DFT results

Crystal & Case & Theory & Remark & Mixing energy relative to isostructural MoSTe and MoSeTe sheets [meV per atom] \\
\hline
ordered MoSe$_{0.5}$S$_{0.5}$Te & two-dimensional structure & rSCAN & doubtful: it includes the strain energy of another functional's geometry & -2.860 \\
Mo4Se3STe4 & sheet & PET-OMAD-S (machine-learned potential) & doubtful: the cell and its end members may not have kept one structure & -1.349 \\
Mo$_{4}$SeS$_{3}$Te$_{4}$ & isolated sheet & Stillinger-Weber (force field) & doubtful: the cell and its end members may not have kept one structure & 0.362 \\